{"compound": "MAX-phase Zr₂GaC", "system": "dilute-limit Au incorporation", "method": "r²SCAN", "solution energy of Au on the Ga site [eV]": -0.31, "Ga-site substitutional solution enthalpy of Au at solute saturation [eV]": 0.40, "ΔV per Au-for-Ga substitution [Å3]": 0.8}